Computed values

bare Cu(111) vs. methylated amorphous SiO2 standing in for SiOCH, σ(Si-CH3) = 2.8 nm⁻², σ(OH) = 1.4 nm⁻², initial uptake of bis(ethylcyclopentadienyl)ruthenium after the inhibitor HCOOH (100 Pa; a layer with a one-molecule gap in each cell wherever it stays), precursor at 10 Pa / transition-state theory on rev-vdW-DF2//r²SCAN+rVV10 (no better than guessing on published processes) (remark: this method missed its lab check on sticking probabilities; first steps on ideal surfaces, not a film's selectivity; one patch of a glass that a learned potential made; the limits are for a further step that takes 1 s or no time; the slab may have a lower form; this approach missed its lab check on selectivity; uptake on SiOCH may be too low) / lower bound on log10(r_uptake on Cu(111) / r_uptake on SiOCH) at 350 °C: 13.8 / upper bound on log10 of the uptake-rate ratio, Cu(111) to SiOCH, at 350 °C: 15.3